At the DFT-PBEsol level, Mn3Co2Pt3Ni4 (P2/m, #10) ([100], [010] shear strain component = +3.38%) shows a net moment of 1.3 μB per atom.
According to DFT-HSE06, NaCoRhF6 (P312, #149) (lattice fixed to that of AgCoRhF6) has a net moment of 0.3 μB per atom.
According to DFT (LDA), FePd4In5 (P4/mmm, #123) has a net moment of 0.2 μB per atom.
At the vdW-DF-cx level, FeCu2Au (R-3m, #166) (lattice fixed to that of FePd2Au) shows a net moment of 0.7 μB per atom.
At the DD-r2SCANH level, Pb3HfTiMnO9 (P3m1) shows a net moment of 0.2 μB per atom.
At the mBEEF level, Fe3Pd (Immm, #71) shows a net moment of 2.2 μB per atom.
According to PBEsol+SOC, CrSn2O6 (P4_2/mnm, #136) has a net moment of 0.2 μB per atom.
According to MS-PBEl, barium chromate(V) (Ba3Cr2O8) (R-3m, #166) (+2.25% equibiaxial strain in (10-10)) has a net moment of 0.2 μB per atom.
At the DFT-PBEsol level, SrFe2O4 (Imma, #74) shows a net moment of 0.0 μB per atom.
At the PBEsol+SOC level, CrRh6Ag (P4/mmm, #123) shows a net moment of 0.1 μB per atom.
At the DFT-r2SCAN level, MnIrCoPb (F-43m, #216) (lattice fixed to that of MnIrCoGe) shows a net moment of 1.3 μB per atom.
At the DFT-PBEsol level, Ir12Co2Ni (I4/m) (+1.6% biaxial strain in the (001) plane) shows a net moment of 0.2 μB per atom.
According to SCAN, MnAu4CuGa2 (P4/mmm, #123) (lattice fixed to that of MnRh4CuGa2) has a net moment of 0.5 μB per atom.
According to DFT-PBEsol, Zr4Ir4FeCoNi2Al4 (I-42m) (+4.5% biaxial strain in the (001) plane) has a net moment of 0.1 μB per atom.
At the DFT-HSE06 level, Cr2OTeI2 (Pmmn) (at 1 GPa) shows a net moment of 1.0 μB per atom.
According to DFT-r2SCAN, Mn3B4 (Immm, #71) (biaxially strained by +2% in the (010) plane, cell otherwise fixed) has a net moment of 1.0 μB per atom.